When PbSb2O6-type CaSb2O6 is calculated with DFT-PBEsol, the computed band gap is 2.81 eV. Experimentally, CaSb2O6 (P-31m) has a band gap of 3.6 eV (layered structure).

When tetragonal MoO2 is calculated with r²SCAN+SOC, the computed band gap is 0.00 eV.

When LiMgBO3 in P-1 is calculated with DFT-r2SCAN, the computed band gap is 5.52 eV.

We ran r²SCAN+D3(BJ)-ATM+SOC on Ti3InN in Pm-3m (-2% biaxial strain in the (001) plane) and found that its computed band gap is 0.00 eV.